Compound, System, Theory, Minimum O-Ni distance between adsorbate O and surface Ni [Å]
O adatom on clean Ni(100), surface coverage 1.04 /nm², vdW-DF2, 1.99